First-principles data

Q: What does r2SCAN+rVV10 give for a shorted capacitor of polar (Pca21) Hf0.5Zr0.5O2 (001) between RuAl(110) electrodes (6 cation planes thick, ordered alloy, CsCl-type RuAl strained to fit the film, abrupt single-domain model, polarization counted from cubic fluorite, at the interface that the polarization points away from) (remark: not checked against measurements)?
A: The number of contacts per unit area between film Zr and electrode Al atoms is 2.5 per nm², the shortest contact distance between film Zr and electrode Al atoms is 2.96 Å, the average Zr(film)–Al(electrode) bond length is 2.98 Å, the number of contacts per unit area between film Hf and electrode Al atoms is 5.0 per nm², the shortest contact distance between film Hf and electrode Al atoms is 3.08 Å and the average Hf(film)–Al(electrode) bond length is 3.23 Å.

Task: estimate the r2SCAN+rVV10 result for a shorted capacitor of polar (Pca21) Hf0.5Zr0.5O2 (001) between CoAl(110) electrodes (8 cation planes thick, ordered alloy, CsCl-type CoAl strained to fit the film, abrupt single-domain model, polarization counted from cubic fluorite, at the interface that the polarization points toward) (remark: not checked against measurements; the electrode is strained by up to 6.9%; the film reconstructed here).
Answer: number of contacts per unit area between film Zr and electrode Al atoms 10.1 per nm², shortest contact distance between film Zr and electrode Al atoms 2.80 Å, average Zr(film)–Al(electrode) bond length 3.09 Å, number of contacts per unit area between film Hf and electrode Al atoms 10.1 per nm², shortest contact distance between film Hf and electrode Al atoms 2.81 Å and average Hf(film)–Al(electrode) bond length 3.11 Å